| Compound | Symmetry | Case | Theory | Surface energy per unit area [J/m²] |
|---|---|---|---|---|
| PbInTe2 | R-3m | (01-15) surface | r2SCAN+rVV10 | 0.40 |
| Mg3Pd4Sb | R-3m | (11-20) surface | r2SCAN+rVV10 | 1.19 |
| Rh2MoO6 | P42/mnm | (100) surface | r2SCAN+rVV10 | 1.70 |
| tetragonal niobium copper silicide Nb4CuSi (110) | P4/mcc | - | DFT-r2SCAN | 2.58 |